| Formula | Space group | System | Method | Remark | Result |
|---|---|---|---|---|---|
| zinc-blende GeSi | F-43m | Ca on Ge's site, ordered model, charge -2, Ca relaxed off the site, no free-carrier scattering | HSE06 (partly with r²SCAN force constants) + T-matrix and Boltzmann transport | the same calculation in r2SCAN missed its lab check on dopants that give free carriers; from a small supercell, whose images affect the defect strongly; the real, disordered material conducts heat much less well | defect density threshold for 10% suppression of κph at room temperature 1e+18 per cm³; defect density threshold for 50% suppression of κph at room temperature 1.8e+19 per cm³ |
| ZnInGaO4 | R3m | Ta on In's site, ordered model, charge +2, no free-carrier scattering, averaged over directions | r²SCAN + T-matrix and Boltzmann transport | this method missed its lab check on dopants that give free carriers; the defect's scattering is probably a little low; the real, disordered material conducts heat much less well | defect density threshold for 10% suppression of κph at room temperature 3.9e+19 per cm³; defect density threshold for 50% suppression of κph at room temperature 9.7e+20 per cm³ |
| cubic carbon | Fd-3m | interstitial Al atom (Al_i), charge -1, no free-carrier scattering | PBEsol (partly with r²SCAN force constants) + T-matrix and Boltzmann transport | the same calculation in r2SCAN missed its lab check on dopants that give free carriers; from a small supercell, whose images affect the defect strongly | defect density threshold for 10% suppression of κph at room temperature 1.1e+18 per cm³; defect density threshold for 50% suppression of κph at room temperature 1.4e+19 per cm³ |
| periclase (magnesium oxide) | - | F incorporated on the O sublattice (F_O), charge +1, no free-carrier scattering | PBEsol (partly with r²SCAN force constants) + T-matrix and Boltzmann transport | the same calculation in r2SCAN missed its lab check on dopants that give free carriers; the defect's scattering is probably a little low | defect density threshold for 10% suppression of κph at room temperature 1.1e+20 per cm³ |
| wurtzite zinc oxide | P63mc | Si incorporated on the Zn sublattice (Si_Zn), charge +2, no free-carrier scattering, averaged over directions | r²SCAN + T-matrix and Boltzmann transport | this method missed its lab check on dopants that give free carriers; the defect's scattering is probably a little low | defect density threshold for 10% suppression of κph at room temperature 2.2e+19 per cm³; defect density threshold for 50% suppression of κph at room temperature 3.2e+20 per cm³ |
| zinc-blende silicon carbide | - | Ga incorporated on the C sublattice (Ga_C), charge -1, no free-carrier scattering | PBEsol (partly with r²SCAN force constants) + T-matrix and Boltzmann transport | the same calculation in r2SCAN missed its lab check on dopants that give free carriers; the defect's scattering is probably a little low; may not be converged in the phonon mesh | defect density threshold for 10% suppression of κph at room temperature 1.8e+18 per cm³; defect density threshold for 50% suppression of κph at room temperature 4.7e+19 per cm³ |
| corundum (aluminum oxide) | - | H incorporated on the O sublattice (H_O), charge -1, H relaxed off the site, like an interstitial beside a vacancy, no free-carrier scattering, averaged over directions | PBEsol (partly with r²SCAN force constants) + T-matrix and Boltzmann transport | the same calculation in r2SCAN missed its lab check on dopants that give free carriers; the defect's scattering is probably a little low | defect density threshold for 10% suppression of κph at room temperature 3.2e+19 per cm³; defect density threshold for 50% suppression of κph at room temperature 4.8e+20 per cm³ |
| zinc-blende GaSb | F-43m | Te on Sb's site, charge +1, no free-carrier scattering | HSE06 (partly with r²SCAN force constants) + T-matrix and Boltzmann transport | the same calculation in r2SCAN missed its lab check on dopants that give free carriers; the defect's scattering is probably a little low | defect density threshold for 10% suppression of κph at room temperature 8.8e+19 per cm³ |
| β-gallium(III) oxide | - | Sb incorporated on the Ga sublattice (Sb_Ga), octahedral Ga site, charge +2, no free-carrier scattering, averaged over directions | HSE06 (partly with r²SCAN force constants) + T-matrix and Boltzmann transport | the same calculation in r2SCAN missed its lab check on dopants that give free carriers; the defect's scattering is probably a little low | defect density threshold for 10% suppression of κph at room temperature 1.3e+20 per cm³ |
| zinc-blende GaAs | F-43m | S on As's site, charge +1, no free-carrier scattering | PBEsol (partly with r²SCAN force constants) + T-matrix and Boltzmann transport | the same calculation in r2SCAN missed its lab check on dopants that give free carriers; the defect's scattering is probably a little low | defect density threshold for 10% suppression of κph at room temperature 7.1e+19 per cm³ |
| c-silicon | - | substitutional Zr impurity (Zr_Si), neutral, Zr relaxed off the site | r²SCAN + T-matrix and Boltzmann transport | this method missed its lab check | defect density threshold for 10% suppression of κph at room temperature 2.4e+18 per cm³; defect density threshold for 50% suppression of κph at room temperature 4.7e+19 per cm³ |
| bixbyite In2O3 | Ia-3 | interstitial Cu, charge +1, no free-carrier scattering | PBEsol (partly with r²SCAN force constants) + T-matrix and Boltzmann transport | the same calculation in r2SCAN missed its lab check on dopants that give free carriers; the defect's scattering is probably a little low; rough, as an atom is too loosely held to be harmonic | defect density threshold for 10% suppression of κph at room temperature 4.1e+18 per cm³; defect density threshold for 50% suppression of κph at room temperature 1.2e+20 per cm³ |
| ZB indium arsenide | - | Ca incorporated on the In sublattice (Ca_In), charge -1, no free-carrier scattering | PBEsol (partly with r²SCAN force constants) + T-matrix and Boltzmann transport | the same calculation in r2SCAN missed its lab check on dopants that give free carriers; the defect's scattering is probably a little low; the host's gap nearly or wholly closes in this functional | defect density threshold for 10% suppression of κph at room temperature 3.4e+18 per cm³; defect density threshold for 50% suppression of κph at room temperature 7.5e+19 per cm³ |
| zinc-blende indium phosphide | F-43m | Ti incorporated on the In sublattice (Ti_In), charge +1, no free-carrier scattering | HSE06 (partly with r²SCAN force constants) + T-matrix and Boltzmann transport | the same calculation in r2SCAN missed its lab check on dopants that give free carriers; the defect's scattering is probably a little low | defect density threshold for 10% suppression of κph at room temperature 4.8e+18 per cm³; defect density threshold for 50% suppression of κph at room temperature 6.2e+19 per cm³ |
| wurtzite aluminum nitride | P63mc | S incorporated on the N sublattice (S_N), charge +1, no free-carrier scattering, averaged over directions | HSE06 (partly with r²SCAN force constants) + T-matrix and Boltzmann transport | the same calculation in r2SCAN missed its lab check on dopants that give free carriers; the defect's scattering is probably a little low | defect density threshold for 10% suppression of κph at room temperature 8.2e+18 per cm³; defect density threshold for 50% suppression of κph at room temperature 1.5e+20 per cm³ |
| wurtzite GaN | P63mc | Ge on Ga's site, charge +1, no free-carrier scattering, averaged over directions | HSE06 (partly with r²SCAN force constants) + T-matrix and Boltzmann transport | the same calculation in r2SCAN missed its lab check on dopants that give free carriers; the defect's scattering is probably a little low | defect density threshold for 10% suppression of κph at room temperature 8.7e+19 per cm³ |
| wurtzite beryllium oxide | P63mc | V_O, charge +2, no free-carrier scattering, averaged over directions | PBEsol (partly with r²SCAN force constants) + T-matrix and Boltzmann transport | the same calculation in r2SCAN missed its lab check on dopants that give free carriers; the defect's scattering is probably a little low; a lower structure may have been missed; this charge state may not be the stable one | defect density threshold for 10% suppression of κph at room temperature 6.5e+18 per cm³; defect density threshold for 50% suppression of κph at room temperature 7.7e+19 per cm³ |
| cubic BAs | F-43m | Mo on B's site, charge -1, no free-carrier scattering | r²SCAN + T-matrix and Boltzmann transport | this method missed its lab check on dopants that give free carriers | defect density threshold for 10% suppression of κph at room temperature 4e+17 per cm³; defect density threshold for 50% suppression of κph at room temperature 4.4e+18 per cm³ |
| zinc-blende gallium phosphide | F-43m | B incorporated on the Ga sublattice (B_Ga), neutral | PBEsol (partly with r²SCAN force constants) + T-matrix and Boltzmann transport | the same calculation in r2SCAN missed its lab check | defect density threshold for 10% suppression of κph at room temperature 1.1e+19 per cm³; defect density threshold for 50% suppression of κph at room temperature 1.4e+20 per cm³ |
| wurtzite InN | P63mc | Mg on In's site, charge -1, no free-carrier scattering, averaged over directions | HSE06 (partly with r²SCAN force constants) + T-matrix and Boltzmann transport | the same calculation in r2SCAN missed its lab check on dopants that give free carriers; the defect's scattering is probably a little low | defect density threshold for 10% suppression of κph at room temperature 7e+18 per cm³; defect density threshold for 50% suppression of κph at room temperature 1.5e+20 per cm³ |
| zinc-blende aluminum phosphide | - | In incorporated on the Al sublattice (In_Al), neutral | HSE06 (partly with r²SCAN force constants) + T-matrix and Boltzmann transport | the same calculation in r2SCAN missed its lab check | defect density threshold for 10% suppression of κph at room temperature 2.5e+18 per cm³; defect density threshold for 50% suppression of κph at room temperature 7.3e+19 per cm³ |
| B3 aluminum arsenide | - | V_Al, charge -3, no free-carrier scattering | HSE06 (partly with r²SCAN force constants) + T-matrix and Boltzmann transport | the same calculation in r2SCAN missed its lab check on dopants that give free carriers; the defect's scattering is probably a little low; the change in the bonds probably reaches beyond the atoms calculated; a lower structure may have been missed; this charge state may not be the stable one | defect density threshold for 10% suppression of κph at room temperature 1.7e+18 per cm³; defect density threshold for 50% suppression of κph at room temperature 2.6e+19 per cm³ |
| baddeleyite-type hafnia | - | V_O, fourfold O site, charge +2, no free-carrier scattering, averaged over directions | HSE06 (partly with r²SCAN force constants) + T-matrix and Boltzmann transport | the same calculation in r2SCAN missed its lab check on dopants that give free carriers; the defect's scattering is probably a little low; the host's anharmonic force constants fit less well than usual; a lower structure may have been missed; this charge state may not be the stable one | defect density threshold for 10% suppression of κph at room temperature 3.3e+19 per cm³; defect density threshold for 50% suppression of κph at room temperature 5.2e+20 per cm³ |
| rutile tin dioxide | P42/mnm | B incorporated on the Sn sublattice (B_Sn), charge -1, B relaxed off the site, like an interstitial beside a vacancy, no free-carrier scattering, averaged over directions | HSE06 (partly with r²SCAN force constants) + T-matrix and Boltzmann transport | the same calculation in r2SCAN missed its lab check on dopants that give free carriers; the defect's scattering is probably a little low | defect density threshold for 10% suppression of κph at room temperature 1.1e+19 per cm³; defect density threshold for 50% suppression of κph at room temperature 1.5e+20 per cm³ |